Calculated properties

Formula & Symmetry & System & Functional & Remark & Result \\
\hline
osmium & #194 & Ag_Os defect & r2SCAN meta-GGA & not checked against measurements & solution energy (against bulk Ag) 2.70 eV \\
gas-phase reaction of Sc(N(CH3)2)3 with atomic chlorine to form Sc(CH3NCH2)(N(CH3)2)2 and HCl & - & - & ωB97X-D3(BJ) & - & reaction entropy at 298 K and 1 bar 35.7 J/(mol K); zero-point contribution to the reaction enthalpy -16.2 kJ/mol \\
elementary step (CH3)3CNH2* → CH3C(CH2)(CH3)NH2* + H* on CH2CHCH2-covered Rh(111) with 3.0 preadsorbed CH2CHCH2 per nm² & - & in-plane cell area 1.01 nm² & harmonic transition-state theory on RPBE//rev-vdW-DF2 & any barrier to entering the layer is left out; may be too fast, as any rise to the separated fragments isn't counted & log10 of the reaction probability per collision from the gas (300 °C, if the layer doesn't block it) -25.7 \\
P21/c monoclinic phase of Hf0.25Zr0.75O2 with Mg dopants at 3.12% of cation sites and charge-neutralizing O vacancies at 1.56% of sites & - & 0 GPa, Zr24Hf7MgO63 quasirandom supercell, single configuration & HSE06 on r²SCAN+rVV10 geometries & not checked against measurements & energy relative to the polar Pca21 phase -64.7 meV per formula unit \\
hydroxylated α-Al2O3(1-102), with 4.1 terminal OH and 4.1 bridging OH per nm² & - & etch step *Al + *OH + HCl(g) + H2O(g) → *Al-Cl + H2O(g) + H2O(g) (HCl turning OH into H2O, with H2O as the proton's relay), 1.22 nm² cell & r²SCAN+rVV10 & not checked against measurements; the path is probably at a poor site & reaction energy (from the separated reactants to the separated products) -0.01 eV; reaction energy (from the separated reactants to the adsorbed products, before desorption) -2.33 eV \\
non-crystalline SiOₓ of composition x = 1.5 (Si44O66 cell) & - & reaction Si-Si + HCl → Si-Cl + H-Si of one molecule with one Si-Si bond, lowest-lying among such bonds considered & r²SCAN+rVV10 & barely checked against measurements; the glass is a bond-switching model; probably about 0.2 eV too low, to judge by coupled cluster on molecules & transition-state energy (relative to the free gas and the empty glass) 0.70 eV \\
wurtzite ZnS with Mg on 33.3% of the cation sites & - & stress-free, one quasi-random Zn32Mg16S48 cell & r²SCAN+rVV10 & not checked against measurements & electromechanical coupling kt² 1.5 % \\
polar Pca2₁ Hf0.5Zr0.5O2 with cation-site Y and anion-site H fractions of 6.25% and 3.12% respectively & - & zero external stress, single Hf15Zr15Y2O62H2 SQS cell, concerted ferroelectric switching via tetragonal geometry & HSE06 on r²SCAN+rVV10 geometries & - & calculated band gap (at the transition state) 5.73 eV \\
reaction HI* → H* + I* on Ir(111) precovered with 1.9 (MeCp) per nm² & - & in-plane cell area 1.61 nm² & rev-vdW-DF2 & not checked against measurements & reaction energy (each species adsorbed separately) -1.74 eV \\
Ru & Fm-3m & in compression along [110], other stresses relaxed & r2SCAN meta-GGA & - & volume change (at 0.8% compressive strain) -0.4 %; volume change (at 2% compressive strain) -1.0 %; volume change (at 4% compressive strain) -2.0 %; volume change (at 6% compressive strain) -3.0 % \\
zinc-blende ZnSe & F-43m & interstitial Ar, in the growth that favours it most, with chemical potentials relative to the elements of 0 eV for Ar & r²SCAN with HSE06 band edges & a lower state may be missing; not checked against measurements & formation energy with Fermi level at valence band top (charge +2) 2.69 eV; formation energy with Fermi level at valence band top (charge +1) 3.52 eV; formation energy with Fermi level at valence band top (charge 0) 3.92 eV; formation energy with Fermi level in mid gap 3.92 eV \\
MgZnO2 (Pmc21) with Si on 12.5% of the Mg sites (2.6×10²¹ cm⁻³) & - & ordered alloy, periodic array of neutral dopants, at the undoped r2SCAN lattice, no spin-orbit coupling & r2SCAN meta-GGA & not checked against measurements & number of free electrons per dopant 2 \\